DFT results

ScTi2Fe3 (P4/mmm), W-on-Ti substitution, 1 out of 8 / BLYP (remark: doubtful: it includes the strain energy of another functional's geometry) / substitution energy: 0.42 eV
TiNbWAl5 (P4/mmm), Re substituting for W, 1 in 4 / OFR2 / density of states within about 0.4 eV of the Fermi level: 0.595 states/eV per atom
Ca2MgRh3 (P63/mmc) / r2SCAN+rVV10 / calculated band gap: 0.00 eV
WRh3Al2 (P4/mmm), (101)-oriented surface, t_film = 11.0 Å / HSEsol (remark: doubtful: it includes the strain energy of another functional's geometry) / surface energy: 2.87 J/m2
Hf2Ir2CoNiAlGa (I212121) / DFT-r2SCAN / density of states within about 0.4 eV of the Fermi level: 0.412 states/eV per atom / spin polarisation near the Fermi level: 26.87 % / largest spin moment on one atom: 1.407 μB
Ga5AlP6 (Pmm2), N-on-P substitution (site 1 of 4), 1 out of 12 / DFT-r2SCAN / calculated widest gap near the Fermi level: 0.982 eV / calculated gap between filled and empty levels: 0.982 eV
SrMg2P2O8 (P-3), (10-11) surface, 3.9 Å film / DFT-HSE06 / ionization potential: 7.65 eV
CeNiZn (P-62m) / DFT-r2SCAN / density of states within about 0.4 eV of the Fermi level: 1.758 states/eV per atom
Sc5SiTe4 (I4/m), (100)-oriented surface, t_film = 4.5 Å / r2SCAN+D3(BJ)-ATM / density of states within about 0.2 eV of the Fermi level: 0.678 states/eV per atom
Ta3Nb4Mo (Im-3m) / DFT (LDA) (remark: doubtful: it includes the strain energy of another functional's geometry) / formation energy: 0.00 eV/atom
CaO, Ge-on-O substitution, 12.5% Ge substitution / DFT-PBEsol / calculated gap between filled and empty levels: 0.000 eV
V4Mo5 (C2/m), (110)-oriented surface, t_film = 7.4 Å / DFT-HSE06 / work function: 4.02 eV
Y2ScZn (P4mm) / DFT-PBEsol / elastic Debye temperature: 282.8 K
Hf6PtSn (Pm-3), Ag-on-Pt substitution, 1 out of 4 / MVS / density of states within about 0.4 eV of the Fermi level: 0.823 states/eV per atom
Ba2ZrS2Te2 (I4/mmm) / DFT-PBEsol / volume: 30.4 Å³/atom
B2 NiMn (Pm-3m) / DFT-r2SCAN / density of states within about 0.4 eV of the Fermi level: 0.491 states/eV per atom / spin polarisation near the Fermi level: -36.20 % / largest spin moment on one atom: 3.879 μB
AgIBr2 (C2/m), (100)-oriented surface, t_film = 11.0 Å / rMGGAC / calculated smallest direct gap: 1.282 eV
BaAgCuSb2, (100) film, about 7 Å thick (on the ordered crystal's own axes), with Au for the outermost Cu / DFT-HSE06 / calculated band gap: 0.00 eV
FePd2Cu, film with its surfaces parallel to the (100) planes, ~8 Å slab cut parallel to {110} of the tetragonal parent structure, with Ag occupying the outermost Cu sites / HISS / work function: 4.54 eV
HoNi2B2C (I4/mmm) / PBEsol+DMFT / largest lasting moment of a d shell in the paramagnet: 0.063 μB / largest instantaneous moment of a d shell: 1.044 μB / mass enhancement of the quasiparticles: 1.155
HfRh4Zn2Si (P4/mmm), As-on-Si substitution, 1 out of 4 / DFT-PBEsol / substitution energy: 1.42 eV
In4GaP4As (Imm2), (010)-oriented surface, t_film = 8.2 Å / DFT-r2SCAN / ionization potential: 5.32 eV
V5S8 (C2/m), Br substituting for S (site 2 of 3), 1 in 16 / vdW-DF2 (remark: doubtful: it includes the strain energy of another functional's geometry) / substitution energy: 0.24 eV
AuHf (P4/nmm), neutral O interstitial, vs. pure elements, 32 atoms/cell / MACE-MPA-0 (machine-learned potential) / formation energy: -4.40 eV